When tetragonal ScTiAg$_4$Al$_2$ (P4/mmm) is calculated with r2SCAN+rVV10, the enthalpy of formation is -0.21 eV atom⁻¹.
When Mn2InSn (P4/mmm) is calculated with rev-vdW-DF2 (remark: not the ground state), the enthalpy of formation is 0.28 eV atom⁻¹.
When Ba2PbGeO6 (P21) is calculated with r2SCAN meta-GGA, the enthalpy of formation is -2.13 eV atom⁻¹.
We ran PET-OMat-S (machine-learned potential) on MgZn2Al3 (Cmmm) and found that its enthalpy of formation is 0.01 eV atom⁻¹.
When triclinic Ga$_6$N$_2$P$_2$SbAs (P1) is calculated with r2SCAN meta-GGA, the enthalpy of formation is -0.28 eV atom⁻¹.
When orthorhombic ordered Ge$_{0.7}$Si$_{0.3}$ (Imm2) is calculated with HSE06 hybrid DFT, the enthalpy of formation is 0.01 eV atom⁻¹.
When HfPbGe2O8 (Cmm2) is calculated with mBEEF (remark: doubtful: it includes the strain energy of another functional's geometry), the enthalpy of formation is -2.04 eV atom⁻¹.
When RbKS (P42/mmc) is calculated with r2SCAN meta-GGA, the enthalpy of formation is -1.23 eV atom⁻¹.